formula, symmetry, case, theory, DOS near E_F (about ±0.4 eV) [states/eV per atom]
C1 Ge1 Si6, #38, "Sb at the Ge position, 1 of 4 replaced", HSE06 hybrid DFT, 0.099